Calculated properties

We ran DFT (r2SCAN) on a neutral vacancy on the nitrogen sublattice (next to 2 Ta) in orthorhombic La2TaN3O (space group Immm) (35-atom supercell, referenced to the pure elements) and found that its formation energy is 2.64 eV.